[RPBE] single rhodium atom on the ruthenium (0001) surface covered by a full monolayer of hydrogen at fcc hollow sites (remark: the same calculation in r2SCAN+rVV10 missed its lab check on barriers; it has partly or wholly broken a bond of the surface): minimum activation energy for surface diffusion by hopping = 0.413 eV
[r2SCAN+rVV10] a single Ir adatom on two layers of pseudomorphic Ir on Rh(111) (remark: not checked against measurements; the program warned about an electronic state; functionals disagree on its spin; the slab's magnetism may be an artefact; the added element's arrangement is assumed): minimum activation energy for surface diffusion by hopping = 0.309 eV
[rev-vdW-DF2] a single Mo adatom on TiN(111), with a full layer of O in the places of the next N (remark: the same calculation in r2SCAN+rVV10 missed its lab check on barriers; an idealized termination): minimum activation energy for surface diffusion by hopping = 1.366 eV
[RPBE] a single Cu adatom on Cu(100) with Ru in a quarter of its top layer (remark: not checked against measurements; the slab's magnetism may be an artefact; the added element's arrangement is assumed): minimum activation energy for surface diffusion by hopping = 0.553 eV, adatom–substrate atom exchange barrier = 0.659 eV
[r2SCAN+rVV10] single adatom of Cu on Ta(110) with one quarter of its top-layer sites taken by Pt (remark: not checked against measurements; the added element's arrangement is assumed): minimum activation energy for surface diffusion by hopping = 0.492 eV
[r2SCAN+rVV10] single adatom of Cu on W(110) with one quarter of its top-layer sites taken by Ta (remark: not checked against measurements; the added element's arrangement is assumed): minimum activation energy for surface diffusion by hopping = 0.495 eV
[PBEsol] a single Ge adatom on bare Si(100), with buckled dimers (p(2×2)) (remark: the same calculation in r2SCAN+rVV10 missed its lab check on barriers; probably depends on the cell's size): minimum activation energy for surface diffusion by hopping = 0.423 eV, Ed (hopping, second easiest direction) = 0.916 eV
[PBEsol] Ir/Mo(110) (single adatom, 1.5% biaxial compression) (remark: not checked against measurements): minimum activation energy for surface diffusion by hopping = 0.830 eV
[r2SCAN+rVV10] single adatom of Mo on Co(0001) with one quarter of its top-layer sites taken by Pt (remark: not checked against measurements; functionals disagree on its spin; the added element's arrangement is assumed): minimum activation energy for surface diffusion by hopping = 0.321 eV, adatom–substrate atom exchange barrier = 1.117 eV
[r2SCAN+rVV10] single Cu adatom on 1L-MoS2 (remark: this method missed its lab check on barriers): minimum activation energy for surface diffusion by hopping = 0.324 eV
[PBEsol] single Ru adatom on a single pseudomorphic layer of Cu on Ir(111) (remark: not checked against measurements; the adatom is metastable, as it's lower once it enters or rearranges the surface; it may sink or react before it hops; it's partly embedded in the top layer; the added element's arrangement is assumed): minimum activation energy for surface diffusion by hopping = 0.745 eV, adatom–substrate atom exchange barrier = 0.231 eV